Simulation summary

Formula  Space group  Case  Functional  Remark  Result
4H-SiC  -  complex formed by a C-on-Si antisite and a F-on-C substitution (C_{Si}–F_{C}), 4H polytype, charge 0, spin 1/2, on the hexagonal site of Si and the quasi-cubic site of C, about Cs symmetry, nucleus: Si with 4 C at 1.87 to 2.00 Å, 3.22 Å from the atom with the most spin  DD-PBE0 on HSE06 geometries  the isotropic part lacks core polarization  ²⁹Si Fermi contact term -71.7 MHz; anisotropic ²⁹Si hyperfine constant b (A∥ = a + 2b) -7.35 MHz
beta-Ga2O3  C2/m  Na on Ga's site, on the Ga site with 6 O neighbours at a mean 2.00 Å, net spin 2 μB at charge +2 and 1 μB at charge +1  r2SCAN meta-GGA  one charge would lose its carrier to a band; from an extrapolated curve; such values missed their lab check  E_rel (q = +2, from the q = +1 geometry) 0.50 eV; mean number of phonons emitted (Huang–Rhys factor) on relaxing in charge state +2 from the charge +1 geometry 12